Computed values

r2SCAN+U shifted to the HSE06 gap run on O7 Ti2 V2 [C2/m] finished: energy at which direct absorption first reaches 1 per micrometre = 3.05 eV, calculated energy difference ΔE (absorption onset minus band gap) = 0.09 eV, energy at which direct absorption first reaches 10 per micrometre = 3.13 eV, coefficient of direct absorption for 589 nm light = 0.00 per μm, limiting efficiency of a 0.5-micrometre-thick solar cell based on the direct absorption spectrum = 4.0 %
r2SCAN shifted to the HSE06 gap run on O4 Sn1 Ti1 [I41md] finished: energy at which direct absorption first reaches 1 per micrometre = 4.12 eV, calculated energy difference ΔE (absorption onset minus band gap) = 0.68 eV, energy at which direct absorption first reaches 10 per micrometre = 4.65 eV, coefficient of direct absorption for 589 nm light = 0.00 per μm, limiting efficiency of a 0.5-micrometre-thick solar cell based on the direct absorption spectrum = 0.0 %
r2SCAN shifted to the HSE06 gap run on Al1 Cu1 S4 Zn2 [I-42m] finished: energy at which direct absorption first reaches 1 per micrometre = 3.22 eV, calculated energy difference ΔE (absorption onset minus band gap) = 0.14 eV, energy at which direct absorption first reaches 10 per micrometre = 4.31 eV, coefficient of direct absorption for 589 nm light = 0.00 per μm, limiting efficiency of a 0.5-micrometre-thick solar cell based on the direct absorption spectrum = 2.7 %
r2SCAN+rVV10 shifted to the HSE06 gap run on AcOI (actinium oxyiodide) [P4/nmm] finished: energy at which direct absorption first reaches 1 per micrometre = 5.21 eV, calculated energy difference ΔE (absorption onset minus band gap) = 0.40 eV, energy at which direct absorption first reaches 10 per micrometre = 5.66 eV, coefficient of direct absorption for 589 nm light = 0.00 per μm, limiting efficiency of a 0.5-micrometre-thick solar cell based on the direct absorption spectrum = 0.0 %
r2SCAN shifted to the HSE06 gap run on K3 Mg2 O6 Pa1 [C2/m] finished: energy at which direct absorption first reaches 1 per micrometre = 5.63 eV, calculated energy difference ΔE (absorption onset minus band gap) = 0.38 eV, energy at which direct absorption first reaches 10 per micrometre = 6.62 eV, coefficient of direct absorption for 589 nm light = 0.00 per μm, limiting efficiency of a 0.5-micrometre-thick solar cell based on the direct absorption spectrum = 0.0 %
r2SCAN+rVV10 shifted to the HSE06 gap run on InGa2Cl7 [Pna21] finished: energy at which direct absorption first reaches 1 per micrometre = 4.85 eV, calculated energy difference ΔE (absorption onset minus band gap) = 0.26 eV, energy at which direct absorption first reaches 10 per micrometre = 5.01 eV, coefficient of direct absorption for 589 nm light = 0.00 per μm, limiting efficiency of a 0.5-micrometre-thick solar cell based on the direct absorption spectrum = 0.0 %
r2SCAN shifted to the HSE06 gap run on Ag1 Bi2 O6 Sb1 [R3] finished: energy at which direct absorption first reaches 1 per micrometre = 3.99 eV, calculated energy difference ΔE (absorption onset minus band gap) = 0.09 eV, energy at which direct absorption first reaches 10 per micrometre = 4.04 eV, coefficient of direct absorption for 589 nm light = 0.00 per μm, limiting efficiency of a 0.5-micrometre-thick solar cell based on the direct absorption spectrum = 0.0 %
r2SCAN shifted to the HSE06 gap run on Li2BaPaF8 [I-4] finished: energy at which direct absorption first reaches 1 per micrometre = 4.02 eV, calculated energy difference ΔE (absorption onset minus band gap) = 0.66 eV, energy at which direct absorption first reaches 10 per micrometre = 6.10 eV, coefficient of direct absorption for 589 nm light = 0.00 per μm, limiting efficiency of a 0.5-micrometre-thick solar cell based on the direct absorption spectrum = 0.2 %
r2SCAN+rVV10 shifted to the HSE06 gap run on Cs5TcO4Cl2 [Amm2] finished: energy at which direct absorption first reaches 1 per micrometre = 2.80 eV, calculated energy difference ΔE (absorption onset minus band gap) = 0.09 eV, energy at which direct absorption first reaches 10 per micrometre = 5.69 eV, coefficient of direct absorption for 589 nm light = 0.00 per μm, limiting efficiency of a 0.5-micrometre-thick solar cell based on the direct absorption spectrum = 6.5 %
r2SCAN+U shifted to the HSE06 gap run on Co3 O14 P4 Pb1 [P21/c] finished: energy at which direct absorption first reaches 1 per micrometre = 4.87 eV, calculated energy difference ΔE (absorption onset minus band gap) = 0.07 eV, energy at which direct absorption first reaches 10 per micrometre = 6.58 eV, coefficient of direct absorption for 589 nm light = 0.00 per μm, limiting efficiency of a 0.5-micrometre-thick solar cell based on the direct absorption spectrum = 0.0 %
r2SCAN shifted to the HSE06 gap run on SrSb2O6 (strontium metaantimonate) [P63/mcm] finished: energy at which direct absorption first reaches 1 per micrometre = 5.34 eV, calculated energy difference ΔE (absorption onset minus band gap) = 0.66 eV, energy at which direct absorption first reaches 10 per micrometre = 5.78 eV, coefficient of direct absorption for 589 nm light = 0.00 per μm, limiting efficiency of a 0.5-micrometre-thick solar cell based on the direct absorption spectrum = 0.0 %
r2SCAN+U+rVV10 shifted to the HSE06 gap run on Cr2 F12 Zn1 [P-1] finished: energy at which direct absorption first reaches 1 per micrometre = 2.83 eV, calculated energy difference ΔE (absorption onset minus band gap) = 0.08 eV, energy at which direct absorption first reaches 10 per micrometre = 3.05 eV, coefficient of direct absorption for 589 nm light = 0.00 per μm, limiting efficiency of a 0.5-micrometre-thick solar cell based on the direct absorption spectrum = 5.0 %
r2SCAN shifted to the HSE06 gap run on RbTiNbO5 [Pnma] finished: energy at which direct absorption first reaches 1 per micrometre = 4.64 eV, calculated energy difference ΔE (absorption onset minus band gap) = 0.22 eV, energy at which direct absorption first reaches 10 per micrometre = 5.00 eV, coefficient of direct absorption for 589 nm light = 0.00 per μm, limiting efficiency of a 0.5-micrometre-thick solar cell based on the direct absorption spectrum = 0.0 %
r2SCAN shifted to the HSE06 gap run on Hf2ON2 [P1] finished: energy at which direct absorption first reaches 1 per micrometre = 3.64 eV, calculated energy difference ΔE (absorption onset minus band gap) = 0.57 eV, energy at which direct absorption first reaches 10 per micrometre = 4.18 eV, coefficient of direct absorption for 589 nm light = 0.00 per μm, limiting efficiency of a 0.5-micrometre-thick solar cell based on the direct absorption spectrum = 1.3 %
r2SCAN+U+rVV10 shifted to the HSE06 gap run on Cd1 I4 V1 [C2/m] finished: energy at which direct absorption first reaches 1 per micrometre = 3.09 eV, calculated energy difference ΔE (absorption onset minus band gap) = 0.36 eV, energy at which direct absorption first reaches 10 per micrometre = 3.80 eV, coefficient of direct absorption for 589 nm light = 0.00 per μm, limiting efficiency of a 0.5-micrometre-thick solar cell based on the direct absorption spectrum = 3.2 %
r2SCAN+U shifted to the HSE06 gap run on O3 Pr1 V1 [P21/c] (remark: 4f levels left out) finished: energy at which direct absorption first reaches 1 per micrometre = 2.90 eV, calculated energy difference ΔE (absorption onset minus band gap) = 0.03 eV, energy at which direct absorption first reaches 10 per micrometre = 2.94 eV, coefficient of direct absorption for 589 nm light = 0.00 per μm, limiting efficiency of a 0.5-micrometre-thick solar cell based on the direct absorption spectrum = 5.4 %
r2SCAN+rVV10 shifted to the HSE06 gap run on Br4 Cs3 K1 [Cmmm] finished: energy at which direct absorption first reaches 1 per micrometre = 5.51 eV, calculated energy difference ΔE (absorption onset minus band gap) = 0.03 eV, energy at which direct absorption first reaches 10 per micrometre = 6.16 eV, coefficient of direct absorption for 589 nm light = 0.00 per μm, limiting efficiency of a 0.5-micrometre-thick solar cell based on the direct absorption spectrum = 0.0 %
r2SCAN shifted to the HSE06 gap run on BaSrNF [R3m] finished: energy at which direct absorption first reaches 1 per micrometre = 3.07 eV, calculated energy difference ΔE (absorption onset minus band gap) = 0.26 eV, energy at which direct absorption first reaches 10 per micrometre = 3.38 eV, coefficient of direct absorption for 589 nm light = 0.00 per μm, limiting efficiency of a 0.5-micrometre-thick solar cell based on the direct absorption spectrum = 3.8 %
r2SCAN+rVV10 shifted to the HSE06 gap run on Ba3 Se5 Si1 [Pnma] finished: energy at which direct absorption first reaches 1 per micrometre = 3.27 eV, calculated energy difference ΔE (absorption onset minus band gap) = 0.17 eV, energy at which direct absorption first reaches 10 per micrometre = 3.82 eV, coefficient of direct absorption for 589 nm light = 0.00 per μm, limiting efficiency of a 0.5-micrometre-thick solar cell based on the direct absorption spectrum = 2.3 %
r2SCAN+rVV10 shifted to the HSE06 gap run on K3 Rb2 S3 [I4/m] finished: energy at which direct absorption first reaches 1 per micrometre = 4.12 eV, calculated energy difference ΔE (absorption onset minus band gap) = 1.43 eV, energy at which direct absorption first reaches 10 per micrometre = 4.92 eV, coefficient of direct absorption for 589 nm light = 0.00 per μm, limiting efficiency of a 0.5-micrometre-thick solar cell based on the direct absorption spectrum = 2.4 %
r2SCAN+rVV10 shifted to the HSE06 gap run on Ag1 Cl3 K1 Li1 [P21/m] finished: energy at which direct absorption first reaches 1 per micrometre = 4.63 eV, calculated energy difference ΔE (absorption onset minus band gap) = 0.28 eV, energy at which direct absorption first reaches 10 per micrometre = 6.15 eV, coefficient of direct absorption for 589 nm light = 0.00 per μm, limiting efficiency of a 0.5-micrometre-thick solar cell based on the direct absorption spectrum = 0.0 %
r2SCAN+rVV10 shifted to the HSE06 gap run on Au1 Cl2 K1 [R-3m] finished: energy at which direct absorption first reaches 1 per micrometre = 5.62 eV, calculated energy difference ΔE (absorption onset minus band gap) = 0.65 eV, energy at which direct absorption first reaches 10 per micrometre = 6.03 eV, coefficient of direct absorption for 589 nm light = 0.00 per μm, limiting efficiency of a 0.5-micrometre-thick solar cell based on the direct absorption spectrum = 0.0 %
r2SCAN+U+rVV10 shifted to the HSE06 gap run on Br3 Co1 Fr1 [P63/mmc] finished: energy at which direct absorption first reaches 1 per micrometre = 3.94 eV, calculated energy difference ΔE (absorption onset minus band gap) = 0.11 eV, energy at which direct absorption first reaches 10 per micrometre = 4.37 eV, coefficient of direct absorption for 589 nm light = 0.00 per μm, limiting efficiency of a 0.5-micrometre-thick solar cell based on the direct absorption spectrum = 0.1 %
r2SCAN+rVV10 shifted to the HSE06 gap run on Br6 K2 Rb1 Tl3 [C2/m] finished: energy at which direct absorption first reaches 1 per micrometre = 4.28 eV, calculated energy difference ΔE (absorption onset minus band gap) = 0.17 eV, energy at which direct absorption first reaches 10 per micrometre = 4.89 eV, coefficient of direct absorption for 589 nm light = 0.00 per μm, limiting efficiency of a 0.5-micrometre-thick solar cell based on the direct absorption spectrum = 0.0 %
r2SCAN+U shifted to the HSE06 gap run on RbKUCl6 [P-31c] finished: energy at which direct absorption first reaches 1 per micrometre = 4.85 eV, calculated energy difference ΔE (absorption onset minus band gap) = 1.52 eV, energy at which direct absorption first reaches 10 per micrometre = 4.99 eV, coefficient of direct absorption for 589 nm light = 0.00 per μm, limiting efficiency of a 0.5-micrometre-thick solar cell based on the direct absorption spectrum = 0.1 %
r2SCAN+U shifted to the HSE06 gap run on Cs3 F9 Hg2 Ni1 [P-3m1] finished: energy at which direct absorption first reaches 1 per micrometre = 4.29 eV, calculated energy difference ΔE (absorption onset minus band gap) = 1.24 eV, energy at which direct absorption first reaches 10 per micrometre = 5.09 eV, coefficient of direct absorption for 589 nm light = 0.00 per μm, limiting efficiency of a 0.5-micrometre-thick solar cell based on the direct absorption spectrum = 0.2 %
r2SCAN shifted to the HSE06 gap run on Ge1 S4 Zn2 [I-42m] finished: energy at which direct absorption first reaches 1 per micrometre = 3.68 eV, calculated energy difference ΔE (absorption onset minus band gap) = 0.06 eV, energy at which direct absorption first reaches 10 per micrometre = 4.08 eV, coefficient of direct absorption for 589 nm light = 0.00 per μm, limiting efficiency of a 0.5-micrometre-thick solar cell based on the direct absorption spectrum = 0.7 %
r2SCAN+rVV10 shifted to the HSE06 gap run on Br1 Cl2 Cs1 Eu1 [P4/mbm] finished: energy at which direct absorption first reaches 1 per micrometre = 3.27 eV, calculated energy difference ΔE (absorption onset minus band gap) = 0.09 eV, energy at which direct absorption first reaches 10 per micrometre = 4.40 eV, coefficient of direct absorption for 589 nm light = 0.00 per μm, limiting efficiency of a 0.5-micrometre-thick solar cell based on the direct absorption spectrum = 2.4 %
r2SCAN+rVV10 shifted to the HSE06 gap run on C3H6Cl4CuN2O [P21/c] finished: energy at which direct absorption first reaches 1 per micrometre = 3.15 eV, calculated energy difference ΔE (absorption onset minus band gap) = 0.05 eV, energy at which direct absorption first reaches 10 per micrometre = 4.58 eV, coefficient of direct absorption for 589 nm light = 0.00 per μm, limiting efficiency of a 0.5-micrometre-thick solar cell based on the direct absorption spectrum = 2.4 %
r2SCAN shifted to the HSE06 gap run on O12 P2 Se1 Zr2 [Cc] finished: energy at which direct absorption first reaches 1 per micrometre = 5.67 eV, calculated energy difference ΔE (absorption onset minus band gap) = 0.24 eV, energy at which direct absorption first reaches 10 per micrometre = 6.46 eV, coefficient of direct absorption for 589 nm light = 0.00 per μm, limiting efficiency of a 0.5-micrometre-thick solar cell based on the direct absorption spectrum = 0.0 %
r2SCAN+rVV10 shifted to the HSE06 gap run on C12H6Li2O4 (dilithium naphthalenedicarboxylate) [P21/c] finished: energy at which direct absorption first reaches 1 per micrometre = 3.29 eV, calculated energy difference ΔE (absorption onset minus band gap) = 0.02 eV, energy at which direct absorption first reaches 10 per micrometre = 3.31 eV, coefficient of direct absorption for 589 nm light = 0.00 per μm, limiting efficiency of a 0.5-micrometre-thick solar cell based on the direct absorption spectrum = 2.3 %
r2SCAN+rVV10 shifted to the HSE06 gap run on Br1 Cl5 Ti1 Tl2 [I4mm] finished: energy at which direct absorption first reaches 1 per micrometre = 3.02 eV, calculated energy difference ΔE (absorption onset minus band gap) = 0.23 eV, energy at which direct absorption first reaches 10 per micrometre = 3.30 eV, coefficient of direct absorption for 589 nm light = 0.00 per μm, limiting efficiency of a 0.5-micrometre-thick solar cell based on the direct absorption spectrum = 3.9 %